crystal; space group; system; functional; remark; result
CuAlTe2; I-42d; -2.4% uniaxial strain along [110]; DFT-PBE; -; "strain energy 3.484 meV/atom; uniaxial stress (tension positive) -1.639 GPa"
SiO2; P6422; +3% uniaxial strain along [1-100]; DFT-PBE; -; "strain energy 4.966 meV/atom; uniaxial stress (tension positive) 3.961 GPa"
Ir₂PtNiSi₄; Pm; uniaxial strain ∥ [100]: -1.2%; PET-OMat-S (machine-learned potential); -; "strain energy 1.444 meV/atom; uniaxial stress (tension positive) -2.803 GPa"
LaPbAlTiO₆; F4̄3m; uniaxial strain ∥ [001]: +2%; DFT-PBEsol; -; "strain energy 3.060 meV/atom; uniaxial stress (tension positive) 4.369 GPa"
HfTi3O8; Cmmm; +1% biaxial strain in the (001) plane; DFT-PBEsol; -; "strain energy 2.233 meV/atom; direction-averaged in-plane stress σ_ip (positive for tension) 3.585 GPa"
Sc2InAlN4; Pmmm; +1.5% biaxial strain in the (001) plane, other dimensions held; PET-OMat-S (machine-learned potential); -; "strain energy 7.041 meV/atom; direction-averaged in-plane stress σ_ip (positive for tension) 6.508 GPa"
In₃GaAlSb₅; Cm; -1.5% isotropic strain within the (100) plane; PET-OMat-S+D3(BJ) (machine-learned potential); -; "strain energy 3.619 meV/atom; direction-averaged in-plane stress σ_ip (positive for tension) -1.227 GPa"
VNbO4; Cmmm; +1% biaxial strain in the (010) plane; CHGNet 0.3.0 (machine-learned potential); -; "strain energy 2.703 meV/atom; direction-averaged in-plane stress σ_ip (positive for tension) 3.543 GPa"
cinnabar mercury(II) telluride; -; uniaxial strain ∥ [11̄00]: -2.25%; DFT (LDA); -; "strain energy 1.792 meV/atom; uniaxial stress (tension positive) -0.876 GPa"
Sr₃ZrTi₂O₉; P4/mmm; -1.5% isotropic strain within the (001) plane; rigid-ion Morse (force field); -; "strain energy 6.500 meV/atom; direction-averaged in-plane stress σ_ip (positive for tension) -5.538 GPa"
Cd₄Hg₂SSe₅; P3m1; +1% strain along the [0001] axis, no transverse cell relaxation; Stillinger-Weber (force field); -; "strain energy 0.842 meV/atom; uniaxial stress (tension positive) 0.996 GPa"
α-lithium metagallate; -; uniaxial strain ∥ [112̄0]: -1.2%; DFT-r2SCAN; -; "strain energy 1.277 meV/atom; uniaxial stress (tension positive) -3.959 GPa"
InAlPSb; Pmm2; uniaxial strain ∥ [001]: -1%; DFT (LDA); -; "strain energy 0.476 meV/atom; uniaxial stress (tension positive) -0.571 GPa"
C11b molybdenum digermanide; -; shear strain of +1.2% between the [100] and [001] directions; PET-OMat-S (machine-learned potential); -; "strain energy 0.886 meV/atom; shearing stress (τ) 1.505 GPa"
GeSb₂SeTe₃; R3m; uniaxial strain ∥ [112̄0]: -1.5%; optB88-vdW; -; "strain energy 1.153 meV/atom; uniaxial stress (tension positive) -0.785 GPa"
copper monoxide; -; 2D slab, +1.2% in-plane uniaxial strain perpendicular to the shortest lattice vector; DFT (LDA); doubtful; strain energy 1.420 meV/atom